{"compound": "LaTe2S", "space_group": "Cmcm", "method": "r2SCAN+rVV10, from the Fermi surface", "average plasma frequency ωp [eV]": 2.87}
{"compound": "CdZnAsP", "space_group": "P212121", "system": "(210) surface", "method": "r²SCAN", "surface formation energy [J m⁻²]": 0.7}
{"compound": "K2Hf3O6(O2)", "space_group": "C2/m", "method": "HSE", "cell volume per atom [Å3/atom]": 17}
{"compound": "Mg₂Zr₃N₅", "space_group": "#12", "method": "r2SCAN+rVV10", "cell volume per atom [Å3/atom]": 11}
{"compound": "NiPd₄O₅", "space_group": "#40", "method": "r2SCAN+U", "calculated Eg (direct) [eV]": 0.15}
{"compound": "Pt₇Cu", "space_group": "#225", "method": "r²SCAN", "density [g/cm3]": 19.95, "ΔE vs. competing phases [meV atom⁻¹]": -10, "E_coh per atom [eV atom⁻¹]": 5.52, "N(EF) [per eV per atom]": 1.17, "expt.": "density 19.958 g/cm³ (kitagohaite, Ca7Ge type, calculated from X-ray cell)"}
{"compound": "vanadium tetrafluoride", "space_group": "#53", "method": "r2SCAN+U+rVV10", "net spin moment [μB/atom]": 0.0}
{"compound": "In₄Se₃S", "space_group": "#186", "method": "ensemble Monte Carlo (on r2SCAN's valleys corrected by HSE06)", "average electron transit velocity for the first 50 nm traveled in a 100 kV/cm field [10⁷ cm/s]": 2.88, "electron vd (100 kV/cm) [10⁷ cm/s]": 0.56}